- the gas-phase dissociative electron attachment e⁻ + n-C5H12 → CH3CHCH2CH2CH3 + H⁻, parent molecule: pentane: PBE0-D3(BJ)//ωB97X-D3(BJ) (remark: not checked against measurements) thermochemical threshold energy at 0 K 3.41 eV
- fluorinated monoclinic HfO2(-111), with 18.3 F per nm², band of the Hf-F stretch of F bonded to two Hf (mixed with the antisymmetric Hf-F stretch of F bonded to three Hf; skeletal bend at Hf bonded to five F and three O; 6 modes per cell), 1.3 nm² cell: r2SCAN+rVV10 (remark: not checked against measurements; less sure, as it couples to atoms that were held) infrared intensity (per cell, field normal to the surface) 54 km/mol
- amorphous InGaZnO4 (cooled at 270 K/ps), O atom (bonded to 1 In, 1 Ga and 1 Zn; 2.67 Å from the defect) at an O vacancy holding one H (charge -1; as H on metal; the missing O was bonded to 2 In and 2 Zn; nearest metals Zn at 1.7 Å, Zn at 1.9 Å, In at 2.7 Å, In at 2.7 Å and Ga at 3.2 Å): LAK on r2SCAN geometries (remark: such values missed their lab check; a learned potential made the glass; metals trap two of the electrons, and in HSE06 such forms are almost never as stable as charge +1; includes a lasting rearrangement of the glass) quadrupole coupling C_Q of ¹⁷O 2.39 MHz
- hydrolytic cleavage of the germanium–tin bond of the GeSn model compound GeF<sub>3</sub>-SnH<sub>3</sub> by H2O in an aqueous medium, microsolvated by 3 additional waters, in pure water, associative channel: B3LYP-D4/C-PCM (remark: this method missed its lab check) Gibbs energy rise at 25 °C (between the two points that set ωB97M-V's barrier) 193.2 kJ/mol
- gas-phase DI channel e⁻ + HfCl<sub>3</sub>Br → 2e⁻ + HfCl<sub>3</sub>⁺ + Br: PBE0-D3(BJ)//ωB97X-D3(BJ) (remark: not checked against measurements) thermochemical threshold energy at 0 K 12.26 eV
- the reaction Ru(tmm)(CO)3* → Ru(CO)3* + tmm* on Al-terminated RuAl(100), tmm: trimethylenemethane: rev-vdW-DF2 (remark: this method missed its lab check; DFT didn't follow the whole path) activation barrier from the adsorbed reactant 0.27 eV, energy of the transition state relative to the gas-phase reactant -1.27 eV
- gas-phase reaction Rh(allyl)(chd) + H2 → RhH(chd) + propene, chd: 1,3-cyclohexadiene: transition-state theory on CCSD(T)//PBE0-D3(BJ) (remark: not checked against measurements; a lower saddle may have been missed; oxidative addition wasn't searched) log10 of the rate per molecule in s⁻¹ under 100 Pa of the co-reactant (200 °C) -15.4, log10 of the rate per molecule in s⁻¹ under 100 Pa of the co-reactant (300 °C) -12.0, log10 of the rate per molecule in s⁻¹ under 100 Pa of the co-reactant (400 °C) -9.6
- amorphous Si3N4 with 4.3 NH2 and 4.3 NH per nm², inhibitor layer of phenol (bound by phenol → C6H5O* + H*, opening a bond of the surface), 1.16 nm² cell, 0.9 molecules per nm²: r2SCAN+rVV10 (remark: one patch of a glass that a learned potential made; sensitive to the site; the slab has a lower form) highest occupied level of the slab (relative to vacuum) -4.76 eV, lowest unoccupied level of the slab (relative to vacuum) -0.99 eV
- second transition state in the aqueous cleavage of the Si-O bond of Si(OH)F2-OSi(OH)3 (a cluster model of SiO2) by acid hydrolysis with H3O⁺, 3 further explicit waters, etchant at 1 mol/L, associative path; at this point: H transfer: B3LYP-D4/C-PCM Si-O distance (bond to the leaving group) 1.830 Å, magnitude of the imaginary frequency 217 cm-1
- a-SiO<sub>2</sub> slab with 4.1 surface OH per nm², (cyclopentadienyl)trimethoxohafnium adsorbed, 1.45 nm² periodic slab model: HSE06-D3(BJ)//r2SCAN+rVV10 (remark: not checked against measurements; one patch of a glass that a learned potential made; the slab has a lower form) molecular adsorption energy (negative if bound) -1.58 eV
- AlN, N<sub>i</sub>, q = -3: DFT (r2SCAN) (remark: such values missed their lab check) initial-state N 1s binding-energy shift from the perfect crystal (one atom 3.5 Å from the defect's centre) -0.87 eV, initial-state N 1s binding-energy shift from the perfect crystal (mean over 2 atoms 3.8 Å from the defect's centre) -1.99 eV
- the gas-phase reaction [Ga(NH2)3]2 → 2 Ga(NH2)3: r2SCAN-D4//PBE0-D3(BJ) (remark: not checked against measurements) dissociation enthalpy at 298 K 163.3 kJ/mol
- monoclinic ZrO<sub>2</sub> in P2<sub>1</sub>/c, Si<sub>Zr</sub>, charge -1, spin 1/2, about C1 symmetry, nucleus: O with 1 Si at 1.67 Å and 2 Zr at 2.12 to 2.20 Å, 1.67 Å from the atom with the most spin: hybrid DFT (HSE06) isotropic ¹⁷O hyperfine coupling a -50.8 MHz, axial ¹⁷O hyperfine coupling b (A∥ = a + 2b) -9.40 MHz, quadrupole coupling eQVzz/h of ¹⁷O -2.88 MHz, field-gradient asymmetry η 0.56, net spin on the atom (in its Voronoi cell) 0.056 electrons, net s spin on the atom (in its PAW sphere) 0.006 electrons
- gas-phase fragmentation of precursor ion CoF<sub>2</sub>(OH)⁺ to product ion CoF<sub>2</sub>⁺ and neutral OH: ωB97M-V//ωB97X-D3(BJ) (remark: not checked against measurements; a ground state's spin is unsure) dissociation energy at 0 K 1.68 eV
- gaseous InOBr, name: bromooxoindium: ωB97M-V//ωB97X-D3(BJ) O 2p share of the extra electron's orbital in the relaxed anion 79 %, In 5s share of the extra electron's orbital in the relaxed anion 10 %, Br 4p share of the extra electron's orbital in the relaxed anion 4 %, root-mean-square radius of the extra electron's orbital in the relaxed anion 1.7 Å
- SiH3(NEt2) adsorbed on bare Mo(110), coverage 0.89 per nm², reacted: split into SiC4H11N (on Mo) and 2 × H (on Mo), 1 Si-H and 1 C-H bonds opened: vdW-DF2 (remark: the same calculation in r2SCAN+rVV10 missed its lab check; other products may be lower) reactive adsorption energy from the gas (negative if exothermic) -2.06 eV
- Ru(0001)/a-HfO<sub>2</sub>/Ru(0001), Ru atom (bonded to 12 Ru at 2.64 to 2.71 Å; 4.2 Å into the electrode from the electrode's outer plane) in a stack: PBEsol ΔSCF on r2SCAN geometries (remark: atoms' shifts narrowly missed their lab check; one small model of the interface; the stack has a lower, rebuilt form) difference of the Ru 3d binding energy from that of gaseous RuO4 (the solid's counted from the Fermi level, and the gas's from the vacuum level) -14.58 eV, core-level Ru 3d binding-energy shift (relative to the mean line inside the electrode) 0.00 eV, initial-state part of the Ru 3d shift (relative to the mean line inside the electrode) 0.00 eV, final-state (screening) part of the Ru 3d shift (relative to the mean line inside the electrode) 0.00 eV
- GaAs(110) fully covered with Ga-OH and As-H groups (one OH per top Ga, one H per top As), Cl atom (in Cl3Hf; bonded to Hf; Cl-Hf 2.43 Å; one of 2 alike) of the adsorbed product of the step O-H* + HfCl4 → O-HfCl3* + HCl, 0.74 nm⁻² coverage: PBEsol ΔSCF on r2SCAN+rVV10 geometries (remark: its lab check passed, but had no case like this; the surface is metastable, as it has a lower form; the product may have lower forms) core-level Cl 2p3/2 binding energy (from the vacuum level of the adsorbate-free surface, calibrated to one measured line) 203.27 eV
- fluorine substituting for oxygen in amorphous Ga<sub>2</sub>O<sub>3</sub>, at the position of a host O atom formerly bound to Ga (1.83 Å), Ga (1.90 Å) and Ga (1.93 Å): hybrid DFT (HSE06) (remark: a learned potential made the glass; not checked against measurements; one site in one model; includes a lasting rearrangement of the glass) transition level below conduction band (+1/-1) -0.01 eV
- clean Mo(110) compared with amorphous SiO<sub>2</sub> with an OH density of 4.1 nm⁻², initial uptake of tricarbonyl(cycloheptatriene)molybdenum after the inhibitor (dimethylamino)trimethylsilane (100 Pa; a full layer wherever it stays), precursor partial pressure 10 Pa: transition-state theory on r2SCAN+rVV10 (no better than guessing on published processes) (remark: this method missed its lab check on sticking probabilities; first steps on ideal surfaces, not a film's selectivity; one patch of a glass that a learned potential made; the slab has a lower form; this approach missed its lab check on selectivity; uptake on Mo(110) is rough; uptake on SiO2 is rough) log10 of the uptake rate on Mo(110) over that on SiO2 (150 °C) 22.3, log10 of the uptake rate on Mo(110) over that on SiO2 (250 °C) 17.6
- pair of neutral Al and V atoms in vacuum, lowest state found, impact parameter b = 0, vs. E<sub>cm</sub>: scalar-relativistic CCSD(T) (remark: not checked against measurements) distance of closest approach (at 1000 eV) 0.430 Å, distance of closest approach (at 3000 eV) 0.2788 Å
- surface-hydroxylated (0001) α-Al<sub>2</sub>O<sub>3</sub> (areal density of bridging OH = 15.3 nm⁻²), C atom (in C4H12NSi; bonded to 3 H and C; one of 3 alike) of the adsorbed product of the step O-H* + SiH2(NHtBu)2 → O-SiH2(NHtBu)* + tBuNH2, 0.73 nm⁻² coverage: HSE06 ΔSCF on r2SCAN+rVV10 geometries (remark: its lab check passed, but had no case like this; the product may have lower forms) core-level C 1s binding energy (from the vacuum level of the adsorbate-free surface, calibrated to one measured line) 289.49 eV
- an isolated pair of neutral He and W atoms, lowest electronic state found, classical scattering by the repulsive part of the potential, by centre-of-mass energy: scalar-relativistic MP2 (remark: not checked against measurements) momentum-transfer cross section (at 100 eV) 1.71 Å², momentum-transfer cross section (at 300 eV) 0.898 Å², momentum-transfer cross section (at 1000 eV) 0.387 Å², momentum-transfer cross section (at 3000 eV) 0.156 Å²
- CHCHCHCCHCHC adsorbed on the Rh(211) surface: optB88-vdW//rev-vdW-DF2 (remark: the same calculation in rev-vdW-DF2 missed its lab check) formation energy (against CH4(g) and H2(g)) 6.12 eV
- NO overlayer on tetragonal MoSi<sub>2</sub>(112) with Si termination, periodic surface cell of 1.24 square nanometres: optB88-vdW//rev-vdW-DF2 (remark: not checked against measurements) mean adsorption energy per adsorbate (negative if bound) (0.8 per nm²) -2.59 eV
- amorphous indium gallium zinc oxide with an atomic ratio of In:Ga:Zn = 2:1:1, 18 Ga atoms, pristine, quenched model 1: HSE06 on r2SCAN geometries (remark: such values missed their lab check; a learned potential made the glass) mean size of the quadrupole coupling C_Q of ⁷¹Ga (over all) 17.1 MHz, mean size of the quadrupole coupling C_Q of ⁷¹Ga (over the 11 bonded to 4 O) 17.5 MHz, mean size of the quadrupole coupling C_Q of ⁷¹Ga (over the 6 bonded to 5 O) 18.0 MHz
- amorphous indium gallium zinc oxide with an atomic ratio of In:Ga:Zn = 1:1:2, O atom (bonded to 2 In and 1 Ga; 2.79 Å from the defect) at interstitial H (charge -1; as H on metal; nearest metals Ga at 1.6 Å, Ga at 2.4 Å, In at 2.4 Å, Zn at 2.5 Å and Zn at 3.2 Å): DFT (r2SCAN) (remark: not checked against measurements; a learned potential made the glass; usually not the lowest form at this charge; without the cell's charged background, about 0.2 eV higher per unit of positive charge; with the core hole its sign may differ) initial-state O 1s binding-energy shift (relative to its element's mean in the defect-free film) -0.14 eV, initial-state O 1s binding-energy shift (relative to the same atom without the defect) 0.12 eV
- BO adsorbed on Ni-terminated δ-Ni2Si(100) (axes b < a < c): r2SCAN+rVV10//rev-vdW-DF2 (remark: the same calculation in rev-vdW-DF2 missed its lab check) formation energy (against BH3(g), H2O(g) and H2(g)) -2.21 eV
- NiSi<sub>2</sub> in Fm-3m, random distribution of Ge on the Si sublattice, defect-to-lattice-site ratio 12.1:100, corresponding to 18% of the silicon positions: DFT (PBEsol) root-mean-square displacement of the atoms from their lattice sites 0.05 Å, largest principal strain against the perfect crystal at equal volume (in any cell, uncertain by up to 2 points) 0.4 %
- P21/c ZrO<sub>2</sub> with 6.25% of the cations replaced by Al, charge-balanced by O vacancies at 1.56% site concentration, epitaxially strained to the (001) plane of the polar phase at +1% biaxial strain, in its own lowest-energy orientation, single Zr<sub>30</sub>Al<sub>2</sub>O<sub>63</sub> SQS: DFT-LDA (remark: not checked against measurements) shortest edge of the pseudocubic cell 5.050 Å, middle edge of the pseudocubic cell 5.131 Å, longest edge of the pseudocubic cell 5.242 Å
- gaseous ZrCl(OH)3⁻, doublet, anion of: chlorotrihydroxozirconium: ωB97X-D3(BJ) (remark: the ion is at best metastable) largest O-Zr-O angle 140 degrees
- polar orthorhombic (Pca21) Hf0.5Zr0.5O2 with Ge on 6.25% of the cation sites and Ti on 6.25% of the cation sites, stress-free, one quasi-random Hf14Zr14Ge2Ti2O64 cell, single domain, axis 1 the long one and 3 along the polarization as counted from fluorite: r2SCAN+rVV10 (remark: not checked against measurements; uncertain, as one strain is very soft) piezoelectric constant d31 -11.2 pm/V, piezoelectric constant d32 -2.3 pm/V, piezoelectric constant d15 -8.7 pm/V, piezoelectric constant d24 10.3 pm/V